LAK on r2SCAN geometries run on P63mc phase of AlN incorporating 3.0×10²¹ O atoms per cm³ in place of 6.25% of its N atoms, periodic array of neutral dopants, at the undoped r2SCAN lattice, no spin-orbit coupling (remark: the same calculation in HSE06 missed its lab check) finished: optical effective mass along c (undoped host with as many electrons in rigid bands) = 0.479 m_e, optical effective mass perpendicular to c (undoped host with as many electrons in rigid bands) = 0.599 m_e
TASK on r2SCAN geometries run on In-substituted Si₃Ge (P-4m2, 0.521% of Si atoms replaced, dopant density 1.9×10²⁰ cm⁻³), ordered alloy, periodic array of neutral dopants, site beside 2 Si and 2 Ge, at the undoped r2SCAN lattice, site symmetry mm2, no spin-orbit coupling (remark: the same calculation in HSE06 missed its lab check; another form is close in energy, and other methods may prefer it) finished: optical effective mass along c (undoped host with as many holes in rigid bands) = 0.283 m_e, optical effective mass perpendicular to c (undoped host with as many holes in rigid bands) = 0.288 m_e
r2SCAN on r2SCAN+rVV10 geometries run on γ-InSe:Br (R3m) with 3.12% of Se replaced by Br (5.3 × 10^20 cm^-3), bulk layered crystal, periodic array of neutral dopants, site beside 3 In (in its layer's upper half, along z), at the undoped r2SCAN+rVV10 lattice, site symmetry 3m, no spin-orbit coupling (remark: the same calculation in HSE06 missed its lab check; another form is close in energy, and other methods may prefer it) finished: optical effective mass along c (undoped host with as many electrons in rigid bands) = 0.324 m_e, optical effective mass perpendicular to c (undoped host with as many electrons in rigid bands) = 0.357 m_e
LAK on r2SCAN geometries run on ZnO:Br (P6₃mc) with [Br] = 5.9×10²⁰ cm⁻³ (1.39% of O sites), periodic array of neutral dopants, at the undoped r2SCAN lattice, no spin-orbit coupling (remark: the same calculation in HSE06 missed its lab check) finished: optical effective mass along c (undoped host with as many electrons in rigid bands) = 0.389 m_e, optical effective mass perpendicular to c (undoped host with as many electrons in rigid bands) = 0.403 m_e
LAK on r2SCAN geometries run on wz-CdSe (P6_3mc) with Ga substituting on 6.25% of the Cd sites, 1.1×10²¹ cm⁻³, periodic array of neutral dopants, at the undoped r2SCAN+rVV10 lattice, no spin-orbit coupling (remark: the same calculation in HSE06 missed its lab check) finished: optical effective mass along c (undoped host with as many electrons in rigid bands) = 0.451 m_e, optical effective mass perpendicular to c (undoped host with as many electrons in rigid bands) = 0.482 m_e
HSE06 on r2SCAN geometries run on α-Ga₂O₃:Ta (R-3c) with Ta_Ga on 6.25% of Ga sites, 2.6×10²¹ cm⁻³, periodic array of neutral dopants, at the undoped r2SCAN lattice, no spin-orbit coupling (remark: this method missed its lab check; dopant states pin the Fermi level, so the carrier count is an estimate) finished: optical effective mass along c (undoped host with as many electrons in rigid bands) = 0.322 m_e, optical effective mass perpendicular to c (undoped host with as many electrons in rigid bands) = 0.310 m_e
LAK on r2SCAN geometries run on InAlP2 (P-4m2) with Si on 3.12% of the Al sites (3.4×10²⁰ cm⁻³), ordered alloy, periodic array of neutral dopants, at the undoped r2SCAN lattice, no spin-orbit coupling (remark: the same calculation in HSE06 missed its lab check) finished: optical effective mass along c (undoped host with as many electrons in rigid bands) = 0.331 m_e, optical effective mass perpendicular to c (undoped host with as many electrons in rigid bands) = 0.555 m_e
LAK on r2SCAN geometries run on InGaZnO4 (R3m) with Sb on 25% of the Zn sites (3.1×10²¹ cm⁻³), crystal with Ga and Zn in separate layers, periodic array of neutral dopants, at the undoped r2SCAN lattice, site symmetry 1, no spin-orbit coupling (remark: the same calculation in HSE06 missed its lab check; the host is distorted throughout the cell; another form is close in energy, and other methods may prefer it) finished: optical effective mass along c (undoped host with as many electrons in rigid bands) = 0.960 m_e, optical effective mass perpendicular to c (undoped host with as many electrons in rigid bands) = 0.555 m_e
r2SCAN meta-GGA run on Zn2SnO4 (P4122) with Al on 6.25% of the Zn sites (1.5×10²¹ cm⁻³), periodic array of neutral dopants, site beside 6 O, at the undoped r2SCAN lattice, site symmetry 2, no spin-orbit coupling (remark: the same calculation in HSE06 missed its lab check) finished: optical effective mass along c (undoped host with as many electrons in rigid bands) = 0.465 m_e, optical effective mass perpendicular to c (undoped host with as many electrons in rigid bands) = 0.474 m_e
HSE06 on r2SCAN+rVV10 geometries run on γ-InSe:P (R3m) with 3.12% of Se replaced by P (5.3 × 10^20 cm^-3), bulk layered crystal, periodic array of neutral dopants, site beside 3 In (in its layer's lower half, along z), at the undoped r2SCAN+rVV10 lattice, site symmetry 3m, no spin-orbit coupling (remark: this method missed its lab check; another form is close in energy, and other methods may prefer it) finished: optical effective mass along c (undoped host with as many holes in rigid bands) = 0.240 m_e, optical effective mass perpendicular to c (undoped host with as many holes in rigid bands) = 1.33 m_e
r2SCAN meta-GGA run on GaN (P63mc) with Ti on 6.25% of the Ga sites (2.7×10²¹ cm⁻³), periodic array of neutral dopants, at the undoped r2SCAN lattice, site symmetry m, no spin-orbit coupling (remark: the same calculation in HSE06 missed its lab check; another form is close in energy, and other methods may prefer it; dopant states pin the Fermi level, so the carrier count is an estimate) finished: optical effective mass along c (undoped host with as many electrons in rigid bands) = 0.280 m_e, optical effective mass perpendicular to c (undoped host with as many electrons in rigid bands) = 0.313 m_e